DFT results

[r2SCAN with HSE06 band edges] tristrontium tungstate [#148], substitutional C on the O site, site 18f at 0.03 0.18 0.41, in the growth that favours it most (remark: further charges may be stable): formation energy with Fermi level at valence band top (charge -2) = 10.71 eV
[r2SCAN meta-GGA] CuGa0.75B0.25Se2 [I-42d], random alloy: formation energy = -0.46 eV per atom
[r2SCAN meta-GGA] BaNd2O4 [#62], neutral Nd vacancy defect, site 4c at 0.08 0.25 0.39, Nd-rich: formation energy = 11.84 eV
[r2SCAN with HSE06 band edges] Rb4Mg3H10 [#64], substitutional Sc on the Mg site, site 8f at 0 0.12 0.84, in equilibrium with the phases into which the crystal would decompose: formation energy with Fermi level in mid gap = 0.67 eV
[r2SCAN with HSE06 band edges] antifluorite magnesium germanide, substitutional C on the Ge site, in the growth that favours it most: formation energy with Fermi level at valence band top (charge 0) = 1.71 eV
[HSE06 hybrid DFT] BaLa2In2O7 [#136], (101) face, LaO2 termination above InO, from the bulk band edges: electron affinity = 0.30 eV
[HSE06 hybrid DFT] Ba2SiSe4 [P21/m], Se vacancy, site 4f at 0.01 0.51 0.28 (remark: further charges may be stable): transition level above valence band (+2/+1) = 1.00 eV, transition level below conduction band (+2/+1) = 2.25 eV, transition level above valence band (+1/0) = 1.09 eV, transition level below conduction band (+1/0) = 2.16 eV
[r2SCAN+rVV10 with HSE06 band edges] ZrMo2O8 [C2/m], F on O's site, site 4i at 0.39 0 0.63 (remark: further charges may be stable): transition level above valence band (+1/0) = 3.01 eV, transition level below conduction band (+1/0) = 1.28 eV
[r2SCAN meta-GGA] Sc2PtCuGa4 [#38], (100) face, Ga termination above ScCu and, on the other side, Ga termination above ScPt: mean surface energy = 1.68 J/m², mean tensile surface stress averaged over directions = 1.8 N/m
[r2SCAN with HSE06 band edges] AgGaSiS4 [#82], substitutional Sn on the Ga site, in the growth that favours it most: formation energy with Fermi level at valence band top (charge +1) = -1.02 eV, formation energy with Fermi level at valence band top (charge 0) = 1.06 eV, formation energy with Fermi level at valence band top (charge -1) = 3.28 eV
[r2SCAN meta-GGA] CaRu2Ge2 [I4/mmm], dilute P solute (remark: it replaces Ge): heat of solution at saturation = -0.06 eV, change of volume = -4.1 Å³ per solute atom
[r2SCAN+rVV10] Na4CdP2 [#166], (10-14) face, Na (out of NaP) termination above P (out of NaP) and Na: outer atoms move out from slab middle (Na) = 0.14 Å